The F_O–La_Zr complex in baddeleyite (ZrO2) (charge +1, spin 1/2, on the O site with 3 Zr at a mean 2.09 Å, about C1 symmetry, nucleus: O with 3 Zr at 2.15 to 2.25 Å and 1 La at 2.40 Å, 4.48 Å from the atom with the most spin) was studied in r2SCAN on HSE06 geometries (remark: a lower, rearranged state exists), where its ¹⁷O C_Q equals 0.80 MHz and its spin-up minus spin-down electron count in the atom's Voronoi cell equals 0.018 electrons.

The Y_Hf–Li_i complex in monoclinic HfO2 (charge +1, spin 1/2, about C1 symmetry, nucleus: O with 3 Hf at 2.04 to 2.18 Å, 2.65 Å from the atom with the most spin) was studied in r2SCAN on HSE06 geometries (remark: a lower, rearranged state exists), where its ¹⁷O C_Q equals -1.96 MHz and its spin-up minus spin-down electron count in the atom's Voronoi cell equals 0.120 electrons.

Ga on Al's site next to Si on Al's site in alpha-Al2O3 (space group R-3c) (charge 0, spin 1/2, about C3 symmetry, nucleus: O with 4 Al at 1.82 to 2.02 Å, 4.17 Å from the atom with the most spin, mean of 3 alike) was studied in r2SCAN on HSE06 geometries (remark: this charge is never the stable one; the sign means little, as η is near 1), where its ¹⁷O C_Q equals 2.07 MHz.